Simulation summary

At the harmonic transition-state theory on RPBE//rev-vdW-DF2 level, the reaction Ta(CH3O)4(NH)* + H* → Ta(CH3O)3(NH)* + CH3OH* on N-terminated ε-TaN(10-11) (remark: only an estimate, as no saddle converged) shows a log10(k_f/s⁻¹) at 200 °C, per site at unit coverages of 8.0, a log10(k_f/s⁻¹) at 300 °C, per site at unit coverages of 9.4, a log10(k_f/s⁻¹) at 400 °C, per site at unit coverages of 10.4 and a log10 of the reverse rate coefficient in s⁻¹ per surface site at 300 °C, for unit coverages of the reacting species of 11.1.
At the hybrid DFT (HSE06) level, an O vacancy near the interface of Al2O3 on In-terminated InAs(001) (4.5 Å into the amorphous Al2O3 from interface 2, the lower cation-terminated (001) face of InAs against Al2O3, at a site bonded to 3 Al) (remark: one site in one model) shows a M_tot (spin) for charge state 0 of 0.00 μ_B and a shortest Al···Al separation across the vacancy, charge state 0 of 2.73 Å.
According to rev-vdW-DF2, Ag_6 on clean Ge(100)-p(2×2) with buckled dimers (lowest form found, unreacted with the surface) (remark: the same calculation in r2SCAN+rVV10 missed its lab check; may include a change of the surface itself) has a −E_form per atom of the adsorbed cluster, relative to isolated adatoms (positive = stable) of 0.25 eV.
At the optB88-vdW//rev-vdW-DF2 level, CO adsorbed on Rh(111) precovered with 11.9 O per nm² (1.01 nm² cell) (remark: the same calculation in rev-vdW-DF2 missed its lab check on clean surfaces) shows an adsorption energy, with more negative values meaning stronger binding of -1.46 eV and an adsorption energy difference from the bare surface (positive if weaker) of 0.54 eV.
According to DFT (r2SCAN), oxygen vacancy with 2 incorporated fluorine atoms near the interface of amorphous ZrO2 on amorphous SiO2 (0.3 Å into the amorphous ZrO2 from interface 1) (remark: one site in one model; a lower structure may be missing; not checked against measurements) has a passivation reaction energy referenced to F2 molecules, with the Fermi level at mid-gap of amorphous ZrO2 (negative = exothermic) of -8.67 eV and a reaction energy of defect + 2 HF → passivated defect + H2 (negative if exothermic), Fermi level at mid-gap of amorphous ZrO2 of -3.04 eV.
According to DFT (r2SCAN), a Zn atom (neighbours O at 1.94, 1.95 and 2.15 Å; H at 1.62 Å; nearest metal Zn at 2.78 Å; 1.62 Å from the defect) at an O vacancy with one H 2.2 Å away (charge -1; as H on metal; the missing O was bonded to 2 Ga and 2 Zn; the metals nearest to the vacant site are Ga at 1.4 Å, Ga at 1.6 Å, Zn at 2.1 Å, Zn at 2.6 Å and Zn at 2.7 Å) in amorphous ternary oxide containing gallium and zinc in a mole ratio of 1 to 1 (remark: such values missed their lab check; a learned potential made the glass; metals trap two of the electrons) has a ⁶⁷Zn NQCC (C_Q) of 28.6 MHz and an asymmetry η_Q of the quadrupole coupling tensor of 0.23.
At the hybrid DFT (HSE06) level, O at an interstitial site in amorphous In-Ga-Zn oxide (In:Ga:Zn = 1:2:1 at. ratio) (at a site where it rests at charge 0 as a peroxide ion, with O bonded to Zn at 2.03 Å, In at 2.17 Å, and O bonded to In at 2.18 Å, In at 2.25 Å, In at 2.52 Å, Fermi level at the conduction band minimum, against ½O2) (remark: a learned potential made the glass; not checked against measurements, and a related check on crystals missed; one site in one model; a lower form exists) shows an E_form, charge state -2 of -2.16 eV.
At the DLPNO-CCSD(T)/CBS//B3LYP-D4 plus ωB97M-V/SMD solvation level, the aqueous cleavage of the Si-N bond of Si(NH2)2(OH)-NHSiH3 (a cluster model of silicon nitride) by H3PO4 (no further explicit waters, etchant at 1 mol/L, associative path) (remark: this method missed its lab check) shows a Gibbs free energy of the reactant complex relative to the separated reactants at 25 °C of -21.8 kJ mol⁻¹, a Gibbs free energy of the first transition state (Si-O bond formation and H transfer) relative to the separated reactants at 25 °C of -1.7 kJ mol⁻¹, a G(first intermediate, adduct) − G(separated reactants) at 25 °C of -73.8 kJ mol⁻¹, a G_rel of intermediate 2 (adduct, 25 °C, reference: reactants at infinite separation) of -45.8 kJ mol⁻¹, a relative Gibbs energy of the third transition state (hydrogen transfer, 25 °C, separated reactants = 0) of -31.3 kJ mol⁻¹ and a free energy of adduct intermediate IM3 with respect to the isolated reactants at 25 °C of -55.3 kJ mol⁻¹.
At the r2SCAN molecular dynamics level, the recoil ejection of Al from the surface of (110)-oriented aluminum with 8.9 × 10¹⁴ oxygen atoms/cm² added to its bare surface (kick along the outward normal to the Al atom, which has 2 Al-Al and 4 Al-O bonds to the surface and lies 0.49 Å below the highest atom, 0.90 nm² cell at 0 K, one trajectory after a recoil of 15.51 eV) shows a m(Al) within the atomic spheres at t = 5.2 fs of 0.00 μ_B, a m(Al) within the atomic spheres at t = 10.76 fs of 0.18 μ_B, a m(Al) within the atomic spheres at t = 15.73 fs of 0.22 μ_B, a m(Al) within the atomic spheres at t = 22.37 fs of 0.00 μ_B, a m(Al) within the atomic spheres at t = 29.88 fs of 0.00 μ_B and a m(Al) within the atomic spheres at t = 36.9 fs of 0.00 μ_B.
According to DD-RSH-CAM, Pt on Ge's site in cristobalite-like GeSe2 in I-42d (remark: a further charge may be stable; a lower state may be missing) has a most positive thermodynamically stable charge state of 1 e.
At the DD-r2SCAN level, a C atom occupying an O lattice site complexed with an interstitial K atom (C(O)–K(i)) in alpha-quartz silicon(IV) oxide (net spin 1 μB at charge +2 and 2 μB at charge +1, in a metastable form at charge +1) (remark: it has rearranged away from the named sites; such values missed their lab check) shows a vertical transition energy for radiative electron capture, initial charge state +2 of 2.38 eV, a Franck-Condon photoionization energy for electron release from charge +1 of 9.95 eV, an E_em for hole capture at q = +1 (vertical, if radiative) of 0.63 eV and a vertical optical ionization energy, hole to the valence band, initial charge state +2 of 8.20 eV.
According to rev-vdW-DF2, OH on S's site in free-standing monolayer 1T-HfS2 (remark: such values missed their lab check) has an E(+/−) - E_VBM of 1.28 eV, an E_CBM - E(+/−) of -0.06 eV and a position of the +1/-1 defect transition level relative to E_vac of -5.24 eV.
According to harmonic transition-state theory on optB88-vdW//rev-vdW-DF2, the reaction Ni(CH2CHCH2)(Cp)* → Ni(CH2CHCH)(Cp)* + H* on Si-terminated NiSi2(111) precovered with 5.2 CH2CHCH2 per nm² (1.15 nm² cell) (remark: the same calculation in rev-vdW-DF2 missed its lab check on clean surfaces' barriers; the layer has a lower arrangement that the search missed; the surface itself rearranges; counts from the reactant's rearranged layer; the top may be too high, as its layer is in a higher form than the reactant's; the search may have missed a lower arrangement of the layer; may be too fast, as any rise to the separated fragments isn't counted) has a base-10 logarithm of the reaction probability per incident gas molecule at 300 °C, if not blocked by the layer of -14.6.
At the DFT (r2SCAN) level, a Ga atom (bonded to 4 O; 3.46 Å from the defect) at interstitial H (charge +1; as a hydroxyl; nearest metals Ga at 2.4 Å, Ga at 2.5 Å, Ga at 2.6 Å, Ga at 3.0 Å and Ga at 3.4 Å) in amorphous ternary oxide containing indium and gallium in a mole ratio of 1 to 5 (remark: such values missed their lab check; a learned potential made the glass) shows a NQCC C_Q for Ga-71 of 14.9 MHz and an asymmetry η_Q of the quadrupole coupling tensor of 0.80.
At the r2SCAN with a full core hole level, an O atom (neighbours Ga at 1.79 Å (which has 4 O), Ga at 1.84 Å (4 O), Ga at 1.93 Å (5 O); 2.23 Å from the defect) at an O vacancy (charge +2; the missing O was bonded to 3 Ga; nearest metals Ga at 2.4 Å, Ga at 2.7 Å, Ga at 2.9 Å, Ga at 3.3 Å and Ga at 3.5 Å) in amorphous In-Ga-Zn-O (In:Ga:Zn = 1:4:1) (1 eV broadening, energy scale calibrated to ZnO's measured peak) (remark: not checked against measurements; a learned potential made the glass) shows an O K-edge absorption cross section at the 1st of 3 peaks of 1.35 Mb, an O K-edge XANES peak height (absolute cross section, 2nd of 3 peaks) of 1.09 Mb and an oxygen K-edge X-ray absorption cross section at peak 3 of 3 of 0.54 Mb.
At the r2SCAN+rVV10 on rescaled rev-vdW-DF2 geometries level, Zn on one Si site 0.3 Å below the Si-terminated C49-TiSi2(021) surface (axes a < c < b) (remark: the same calculation in rev-vdW-DF2 missed its lab check on pure metals; the real surface would probably be partly covered by its own adatoms) shows a substitutional energy of Zn at the Si site (μ_Zn and μ_Si from the pure solids) of 0.48 eV and a segregation energy E_seg with respect to the same type of site at a depth of 5.1 Å (negative if this site is favoured) of -0.01 eV.
According to PBE0-D3(BJ)/SMD//B3LYP-D4, the aqueous cleavage of the Hf-O bond of Hf(OH)3-OY(OH)2(H2O) (a cluster model of doped or mixed HfO2) by acid hydrolysis with H3O⁺ (3 further explicit waters, etchant at 1 mol/L, hydrolysis) (remark: this method missed its lab check; includes the metal's uptake of water; the metal may hold too few waters; forms with a further bridge, which can be much lower, were left out) has a Gibbs free energy of the reactant complex relative to the separated reactants at 25 °C of -124.1 kJ mol⁻¹.
According to optB88-vdW//rev-vdW-DF2, the reaction Mo(PF3)6* → Mo(PF3)5* + PF3* on Mo(110) precovered with 4.6 N per nm² (1.75 nm² cell) (remark: this method puts whole depositions too far uphill; the layer rearranges into a higher form than its reference, and a lower one may exist; an adsorbed state may be short-lived; the search may have missed a lower arrangement of the layer) has a ΔE_rxn (species adsorbed separately) of -1.84 eV.
At the optB88-vdW on rev-vdW-DF2 geometries level, an ordered monolayer of the thiol C11H24S (R-SH → RS* + ½ H2, R = undecyl) on bare Ni(111) (3.85 molecules per nm², 1 per cell) (remark: not checked against measurements; noisy by about 0.05 eV) shows a work function of the bare surface of 5.39 eV.
According to DFT (r2SCAN), an O atom (bonded to 1 Ga and 2 Zn; 2.86 Å from the defect) at an O vacancy with one H 4.0 Å away (charge -1; as H on metal; the missing O was bonded to 1 In, 1 Ga and 1 Zn; the metals nearest to the vacant site are Ga at 1.4 Å, In at 1.7 Å, Zn at 2.2 Å, Zn at 3.3 Å and In at 3.5 Å) in amorphous InGaZnO4 (remark: not checked against measurements; a learned potential made the glass; metals trap two of the electrons, and in HSE06 such forms are almost never as stable as charge +1; without the cell's charged background, about 0.2 eV higher per unit of positive charge; with the core hole its sign may differ) has an initial-state O 1s core-level binding energy shift relative to the O average in the defect-free film of -0.20 eV and a ΔE_B(O 1s, initial state) with respect to the same site in the defect-free cell of 0.01 eV.
At the DFT (r2SCAN) level, Ta located at the Σ5 (001) twist grain boundary of fcc Cu (one solute atom per 0.64 nm²) (remark: not checked against measurements) shows a solute energy at the most stable free-surface site on either side of the fracture, relative to substitutional solution in bulk Cu (negative = segregates) of -0.17 eV.
According to ωB97M-V/C-PCM//B3LYP-D4, the aqueous cleavage of the Si-O bond of Si(OH)2-O in the ring Si(OH)2O(SiH2O)4 (a cluster model of SiO2) by HF with HCl (3 further explicit waters, etchant at 1 mol/L, its parts already together, associative path) (remark: this method missed its lab check) has a Gibbs free energy of the reactant complex relative to the separated reactants at 25 °C of 16.7 kJ mol⁻¹, a Gibbs free energy of the first transition state (Si-F bond formation and H transfer) relative to the separated reactants at 25 °C of 65.7 kJ mol⁻¹, a G(first intermediate, adduct) − G(separated reactants) at 25 °C of 46.3 kJ mol⁻¹, a G_rel of intermediate 2 (adduct, 25 °C, reference: reactants at infinite separation) of 32.4 kJ mol⁻¹, a Gibbs energy ΔG of the Si–O bond-breaking transition state TS3 at 25 °C referenced to infinitely separated reactants of 36.2 kJ mol⁻¹ and a Gibbs energy ΔG of the post-reactive complex relative to the reactants at infinite separation (25 °C) of 0.3 kJ mol⁻¹.
At the r2SCAN on r2SCAN+rVV10 geometries level, an O atom (bonded to C, and to Al of the surface) of intact adsorbed acetic acid on OH-terminated α-Al2O3(0001) with terminal and bridging OH densities of 5.1 and 5.1 nm⁻², respectively (coverage 0.73 per nm²) (remark: a bond of the surface opens) shows a ground-state q_Bader(O) of -1.33 e, a Bader charge of O with the core hole (hole charge included) of -0.77 e and a Bader electrons gained by the adsorbate upon core-hole creation (overestimates the charge transfer) of 0.16.
At the rev-vdW-DF2 level, CH3/Ru(10-15) with 1.8 acac nm⁻² preadsorbed (1.69 nm² cell, acac: acetylacetonate) (remark: this method missed its lab check on clean surfaces) shows an adsorption energy, with more negative values meaning stronger binding of -2.73 eV.